First-principles data

formula & symmetry & case & method & result \\
\hline
Hf12TiN7 & R-3 & interstitial F & r2SCAN meta-GGA & partial atomic volume of a single added F atom 3.4 Å^3; net cell magnetic moment change ΔM for one added F atom 0.00 μ_B \\
La2Ni3 & No. 64 & (1 3 1)-oriented surface, non-spin-polarized & r2SCAN meta-GGA & electron work function 2.67 eV \\
La3Te4 & No. 220 & (1 0 0)-oriented surface & r2SCAN meta-GGA & γ_surf 0.51 J/m² \\
InRuO4 & No. 109 & - & r2SCAN meta-GGA & ρ 6.58 g cm⁻³; E_hull (compound itself excluded from the hull) 32 meV per atom; atomisation energy per atom 4.68 eV/atom \\
ZnGaPS & No. 160 & - & HSE06 hybrid DFT & calculated minimum vertical gap between the valence and conduction bands 2.90 eV \\
Lu3Al5O12 & Ia-3d & neutral O vacancy & r2SCAN meta-GGA & total magnetic moment difference (cell with one vacancy minus perfect cell) 0.00 μ_B \\
cobalt triphosphide skutterudite & - & interstitial Cu (Cu_i) & r2SCAN meta-GGA & Cu–host binding energy for a single guest atom -2.06 eV; partial atomic volume of a single added Cu atom 4.0 Å^3; net cell magnetic moment change ΔM for one added Cu atom 0.80 μ_B \\
Nb3Se3S & No. 176 & (12-30)-oriented surface & r2SCAN+rVV10 & γ_surf 1.02 J/m² \\